hybrid DFT (HSE06) gives TiNi₅Cu₂ in I4/mmm ((001) plane strained biaxially by -0.8%) a calculated band-gap energy of 0.00 eV.
N12 gives InAl2BP4 in Imm2 a calculated band-gap energy of 0.00 eV.
SOGGA11 predicts that CrAl₃ in I4/mmm (-1% axial strain in the [001] direction) (remark: not the ground state) has a calculated band-gap energy of 0.00 eV.
HSE12s predicts that TiRhAgAl in I4̄m2 (in the TiCoAgAl lattice) (remark: doubtful: it relaxed to a cell whose proportions differ from the given one's by over 8%) has a calculated band-gap energy of 0.00 eV.
hybrid DFT (HSE06) predicts that Ba₂PbMnO₆ in P3̄m1 (uud spin arrangement) has a calculated band-gap energy of 3.12 eV.
MS-PBEl gives FePt₅ in C2/m ((100) plane strained biaxially by +2%) a calculated band-gap energy of 0.00 eV.
HSE06+D3(BJ) predicts that C₃₀H₃₂N₂O₂ in P1̄ (remark: doubtful: the cell isn't fully relaxed) has a calculated band-gap energy of 1.42 eV.
DFT (r2SCAN) predicts that GeSiC in I-4m2 (+3% biaxial strain in the (001) plane) (remark: doubtful: the gap is so narrow that the bands may be crossed or inverted) has a calculated band-gap energy of 0.05 eV.
HSE06+D3(BJ) predicts that HfZrTaSe₆ in R3 has a calculated band-gap energy of 0.00 eV.
DFT (PBEsol) gives Cs₂MgZnAg₂S₄ in C222 a calculated band-gap energy of 2.19 eV.
PBE0 gives ZnSiP2 in Pna21 a calculated band-gap energy of 2.96 eV. Experimentally, ZnSiP2 (I-42d) has a band gap of 2.2 eV (approximate value).
rMS-RPBEl predicts that LaMnIn₅ in P4/mmm ((100) plane strained biaxially by +1%) has a calculated band-gap energy of 0.00 eV.